* K₃GeTe₃ (C2/m): hybrid DFT (HSE06) calculated E_g (direct) 2.07 eV
* LiAg3In (R-3m): DFT (r2SCAN) magnetic moment per atom 0.0 μ_B/atom
* BeZnSi₂N₄ (Pc): DFT (r2SCAN) m_e* 0.40 m_e
* Bi₄Ca₃ (Cmcm): DFT (r2SCAN) E_form -0.8 eV atom⁻¹
* tetragonal Fe₈Sr₈O₂₃: DFT (r2SCAN) calculated E_g 0.0 eV
* Nb₇HfSi₈O₃₂ (I-42m): DFT (r2SCAN) G 92 GPa, modulus of elasticity 241 GPa
* In₂LiI₃ (Pnma): DFT (r2SCAN) mass density 4.51 g/cm^3, energy above the lowest-energy combination of other phases 32 meV atom⁻¹, cohesive energy (E_coh) 2.48 eV atom⁻¹
* CuLuSrS₃(011) surface (Cmcm): DFT (r2SCAN) surface energy γ 0.6 J/m²